{"compound": "Bi3Pt2Mg8", "space_group": "Cmmm", "system": "neutral point defect V(Bi) (11-fold site), 26-atom supercell", "method": "DFT (r2SCAN)", "mean outward NN displacement Δr around the defect [Å]": 0.002, "largest displacement of a host atom [Å]": 0.625}
{"compound": "Ga6N2P3As", "space_group": "P3m1", "system": "point defect Te(As), 1 out of 4", "method": "r2SCAN50", "remark": "doubtful: the k-mesh, or the interpolation on it, may be too coarse", "theoretical maximum gap around the Fermi energy [eV]": 0.672, "theoretical HOMO-LUMO energy gap ΔEHL [eV]": 0.000}
{"compound": "NiCuMg2Ge2", "space_group": "Ibam", "system": "(010) facet, slab thickness = 12.3 Å", "method": "DFT (PBEsol)", "theoretical E_gap [eV]": 0.00}
{"compound": "MnZnY2O6", "space_group": "C2/m", "system": "neutral point defect O(i), relative to the pure elements, supercell of 40 atoms", "method": "r2SCAN+rVV10", "energy of formation [eV]": 2.95}
{"compound": "Ga3AgAs2Se2", "space_group": "P-4m2", "system": "point defect In(Ga) (next to 2 As and 2 Se), 1 out of 12", "method": "BLYP", "theoretical HOMO-LUMO energy gap ΔEHL [eV]": 0.000}
{"compound": "WCrVMnO8", "space_group": "Cmm2", "method": "DFT (r2SCAN)", "net spin moment [Bohr magnetons per atom]": 0.67}
{"compound": "GaMnGe", "space_group": "P4/nmm", "system": "point defect Ti(Ga), 1 out of 8", "method": "PBEsol+DMFT", "highest long-lived on-site d-electron moment in the paramagnetic (PM) phase [μB]": 2.611, "highest instantaneous on-site magnetic moment of the d electrons [μB]": 3.021}
{"compound": "PtTiSe3Te", "space_group": "Cm", "method": "rev-vdW-DF2", "near-Fermi-level density of states (DOS, window half-width ≈ 0.4 eV) [states/eV per atom]": 0.511}
{"compound": "Mn3ZnF8", "space_group": "C222", "method": "hybrid DFT (HSE06)", "remark": "not the ground state", "theoretical maximum gap around the Fermi energy [eV]": 3.808, "theoretical HOMO-LUMO energy gap ΔEHL [eV]": 3.808, "largest atomic spin magnetic moment [μB]": 4.496}
{"compound": "CsRbLi2Br4", "space_group": "Imm2", "method": "DFT-LDA", "effective mass of electrons [m_0]": 0.35}
{"compound": "PdCa4N2", "space_group": "Cmcm", "system": "point defect Sc(Ca) (4-fold site), 1 out of 16", "method": "DFT (PBEsol)", "substitutional energy [eV]": -0.69}
{"compound": "Lu2MgGe2", "space_group": "P4/mbm", "system": "(100) facet, slab thickness = 14.1 Å", "method": "r2SCAN+SOC", "work function Φ [eV]": 3.23}
{"compound": "ordered GaAs0.4Sb0.6", "space_group": "I-4m2", "system": "(100) facet, slab thickness = 6.3 Å", "method": "GAM", "electron affinity [eV]": 4.36}
{"compound": "In5AlAs4Sb2", "space_group": "P3m1", "system": "Pb substituting for In (site 2 of 5), 1 in 15", "method": "r2SCAN+SOC", "remark": "doubtful: it includes the strain energy of another functional's geometry", "substitutional energy [eV]": 1.38}
{"compound": "PtPu2", "space_group": "Pnma", "method": "DFT (r2SCAN)", "near-Fermi-level density of states (DOS, window half-width ≈ 0.4 eV) [states/eV per atom]": 2.153, "DOS spin polarization near EF [%]": 72.88, "largest atomic spin magnetic moment [μB]": 5.519}
{"compound": "Zr3Hf2Sb3", "space_group": "P63/mcm", "system": "point defect Ti(Hf), 1 out of 8", "method": "DFT (PBEsol)", "near-Fermi-level density of states (DOS, window half-width ≈ 0.4 eV) [states/eV per atom]": 0.857}
{"compound": "Hf3Si2", "space_group": "P4/mbm", "system": "point defect Rh(Si), 1 out of 12", "method": "OFR2", "near-Fermi-level density of states (DOS, window half-width ≈ 0.4 eV) [states/eV per atom]": 0.701}
{"compound": "Ti3GaN", "space_group": "P4/mbm", "system": "(100) surface, 14.1 Å film", "method": "DFT (r2SCAN)", "near-Fermi-level density of states (DOS, window half-width ≈ 0.2 eV) [states/eV per atom]": 0.854}
{"compound": "PbHfSr2O6", "space_group": "P21/c", "system": "(010) facet, slab thickness = 8.8 Å", "method": "DFT (PBEsol)", "electron affinity [eV]": 4.55}
{"compound": "InPt2Sc3", "space_group": "P4/mmm", "method": "r2SCAN+SOC", "remark": "doubtful: it includes the strain energy of another functional's geometry", "formation energy [eV/atom]": -1.05}
{"compound": "Tl2HgSnTe4", "space_group": "I-42m", "system": "(100) surface, 12.6 Å film", "method": "WC", "E_vac − E_VBM [eV]": 5.21}
{"compound": "MoW2Nb", "space_group": "F-43m", "system": "(110) facet, slab thickness = 4.5 Å", "method": "DFT (PBEsol)", "work function Φ [eV]": 4.47}
{"compound": "ordered Mg2Si0.25Sn0.75", "space_group": "Pm-3m", "system": "(111) facet, slab thickness = 7.7 Å", "method": "hybrid DFT (HSE06)", "E_vac − E_VBM [eV]": 3.68}
{"compound": "AuAlS2", "space_group": "C2/c", "system": "(001) surface, 5.8 Å film", "method": "DFT (r2SCAN)", "E_vac − E_VBM [eV]": 6.12}
{"compound": "AlGaBaSeS3", "space_group": "Aem2", "method": "DFT (PBEsol)", "vt (polycrystal) [km s⁻¹]": 2.195, "θD from elastic constants [K]": 246.4}
{"compound": "InBi", "space_group": "P4/nmm", "system": "As substituting for In, 1 in 16", "method": "DFT (PBEsol)", "near-Fermi-level density of states (DOS, window half-width ≈ 0.4 eV) [states/eV per atom]": 0.378}
{"compound": "Ga3RuTb", "space_group": "Pm-3m", "system": "neutral point defect O(i), 30-atom supercell", "method": "DFT (PBEsol)", "near-Fermi-level density of states (DOS, window half-width ≈ 0.4 eV) [states/eV per atom]": 1.258, "DOS spin polarization near EF [%]": -66.73, "net spin magnetic moment per cell [μB]": 35.52, "largest atomic spin magnetic moment [μB]": 5.903}
{"compound": "InGd3O6", "space_group": "Cmc21", "system": "neutral point defect V(Gd) (site 1 of 2), 40-atom supercell", "method": "DFT (PBEsol)", "mean outward NN displacement Δr around the defect [Å]": 0.342, "largest displacement of a host atom [Å]": 0.545}
{"compound": "PdNi2Si4", "space_group": "R-3m", "system": "Al substituting for Si (9-fold site), 1 in 16", "method": "hybrid DFT (HSE06)", "substitutional energy [eV]": -0.51}
{"compound": "Fe2NiSe4", "space_group": "C2/m", "system": "(110) facet, slab thickness = 9.9 Å", "method": "BEEF-vdW", "remark": "doubtful", "net spin moment [Bohr magnetons per atom]": 0.64}
{"compound": "NiPt6Co5", "space_group": "Immm", "method": "DFT (r2SCAN)", "near-Fermi-level density of states (DOS, window half-width ≈ 0.4 eV) [states/eV per atom]": 0.828, "DOS spin polarization near EF [%]": -61.44, "largest atomic spin magnetic moment [μB]": 2.131}
{"compound": "PdSn6Bi2", "space_group": "P31m", "system": "neutral Bi vacancy, 27-atom cell", "method": "hybrid DFT (HSE06)", "near-Fermi-level density of states (DOS, window half-width ≈ 0.4 eV) [states/eV per atom]": 0.396}